Computed values

crystal	case	functional	q$_{Bader}$(N) averaged over 4 atoms 1.5 Å from the defect center [e]	q$_{Bader}$(Si) averaged over 2 atoms 2.8 Å from the defect center [e]	q$_{Bader}$(Si) averaged over 2 atoms 2.9 Å from the defect center [e]	q$_{Bader}$(Si) averaged over 4 atoms 3.0 Å from the defect center [e]	Bader partial charge q on one nitrogen atom lying 3.2 Å from the defect center [e]	Bader partial charge q on one nitrogen atom lying 3.3 Å from the defect center [e]
β-Si$_{3}$N$_{4}$	C on the Si site, charge state 0	DFT-r2SCAN	-1.83	3.08	3.07	3.07	-2.31	-2.32